Simulation summary

Q: What does DD-r2SCAN give for N on O's site next to a vacancy of O in beta-Ga2O3 (C2/m) (on the O site with 3 Ga neighbours at a mean 1.91 Å and the O site with 4 Ga neighbours at a mean 2.01 Å, net spin 1 μB at charge 0 and 0 μB at charge -1, in a metastable form at charge -1) (remark: one charge is never the lowest (negative U); the host also self-traps holes; such values missed their lab check)?
A: The emission FWHM at 0 K for hole capture in charge state -1 is 0.53 eV.

Task: estimate the r²SCAN result for a mercury-for-titanium substitution (Hg_Ti) in tetragonal STO (net spin 1 μB at charge -1 and 0 μB at charge -2) (remark: one charge is never the lowest (negative U); depends on the cell's size; may include a distortion of the host itself; such values missed their lab check).
Answer: free-to-bound emission linewidth at 0 K (electron capture in charge state -1) 0.42 eV

Task: estimate the DD-r2SCAN result for a scandium–copper defect pair (Sc_Hf–Cu_i) in monoclinic hafnia (P21/c) (net spin 0 μB at charge +2 and 1 μB at charge +1) (remark: such values missed their lab check).
Answer: free-to-bound emission linewidth at 0 K (electron capture in charge state +2) 0.60 eV

Task: estimate the HISS result for a tellurium-for-oxygen substitution (Te_O) in bixbyite indium(III) oxide (Ia-3) (net spin 1 μB at charge +1 and 0 μB at charge 0) (remark: one charge is never the lowest (negative U); the host also self-traps holes; such values missed their lab check).
Answer: emission FWHM at 0 K for hole capture in charge state 0 0.38 eV

Q: What does r²SCAN give for ruthenium in an interstitial position (Ru_i) in 4H-silicon carbide (P63mc) (net spin 1 μB at charge +1 and 0 μB at charge 0, in a metastable form at charge 0) (remark: one charge is never the lowest (negative U); a lower electronic state was found; such values missed their lab check)?
A: The emission FWHM at 0 K for hole capture in charge state 0 is 0.35 eV.

Q: What does HSE give for a nickel-for-lanthanum substitution (Ni_La) in hexagonal lanthana (net spin 2 μB at charge -1 and 1 μB at charge -2, in a metastable form at charge -1) (remark: it has rearranged away from the named sites; the host also self-traps holes; such values missed their lab check)?
A: The emission FWHM at 0 K for hole capture in charge state -2 is 0.48 eV.

Q: What does HISS give for a copper-for-indium substitution (Cu_In) in indium(III) phosphide (net spin 2 μB at charge 0 and 1 μB at charge -1) (remark: such values missed their lab check)?
A: The free-to-bound emission linewidth at 0 K (electron capture in charge state 0) is 0.13 eV and the emission FWHM at 0 K for hole capture in charge state -1 is 0.11 eV.

Q: What does DD-r2SCAN give for Cd on Ge's site in rutile GeO2 (P42/mnm) (net spin 2 μB at charge 0 and 1 μB at charge -1) (remark: such values missed their lab check)?
A: The free-to-bound emission linewidth at 0 K (electron capture in charge state 0) is 0.57 eV.

Q: What does HISS give for a tellurium–tellurium defect pair (Te_Si–Te_Si) in silicon (net spin 1 μB at charge +1 and 0 μB at charge 0) (remark: depends on the cell's size; such values missed their lab check)?
A: The free-to-bound emission linewidth at 0 K (electron capture in charge state +1) is 0.03 eV and the emission FWHM at 0 K for hole capture in charge state 0 is 0.03 eV.

Q: What does r²SCAN give for a carbon–vacancy defect pair (C_Si–V_N) in beta-silicon nitride (on the N site with 3 Si neighbours at a mean 1.73 Å, net spin 0 μB at charge +1 and 1 μB at charge 0) (remark: such values missed their lab check)?
A: The free-to-bound emission linewidth at 0 K (electron capture in charge state +1) is 0.53 eV and the emission FWHM at 0 K for hole capture in charge state 0 is 0.74 eV.

Q: What does HSE give for a technetium-for-tin substitution (Tc_Sn) in rutile stannic oxide (P42/mnm) (net spin 1 μB at charge +2 and 2 μB at charge +1) (remark: such values missed their lab check)?
A: The free-to-bound emission linewidth at 0 K (electron capture in charge state +2) is 0.49 eV.

Task: estimate the HSE result for a tellurium-for-oxygen substitution (Te_O) in alpha-aluminum oxide (net spin 0 μB at charge +2 and 1 μB at charge +1) (remark: such values missed their lab check).
Answer: free-to-bound emission linewidth at 0 K (electron capture in charge state +2) 0.76 eV and emission FWHM at 0 K for hole capture in charge state +1 0.68 eV

Q: What does r²SCAN give for Ca on Ga's site next to Cd on Ga's site in wurtzite GaN (P63mc) (net spin 0 μB at charge 0 and 1 μB at charge -1) (remark: the spin is unsure; may be a broken-symmetry spin state; depends on the cell's size; such values missed their lab check)?
A: The free-to-bound emission linewidth at 0 K (electron capture in charge state 0) is 0.28 eV.

Task: estimate the HSE result for a bismuth-for-zirconium substitution (Bi_Zr) in monoclinic zirconium dioxide (P21/c) (net spin 0 μB at charge +1 and 1 μB at charge 0) (remark: one charge is never the lowest (negative U); the host also self-traps holes; such values missed their lab check).
Answer: emission FWHM at 0 K for hole capture in charge state 0 0.57 eV

Q: What does HSE give for a nitrogen-for-oxygen substitution (N_O) in hafnon (hafnium orthosilicate) (net spin 1 μB at charge +2 and 0 μB at charge +1, in a metastable form at charge +1) (remark: one charge is never the lowest (negative U); the same atoms are lower as another defect; such values missed their lab check)?
A: The free-to-bound emission linewidth at 0 K (electron capture in charge state +2) is 0.63 eV.

Task: estimate the HISS result for a germanium–vacancy defect pair (Ge_Al–V_N) in aluminum nitride (net spin 0 μB at charge -2 and 1 μB at charge -3) (remark: such values missed their lab check).
Answer: emission FWHM at 0 K for hole capture in charge state -3 0.44 eV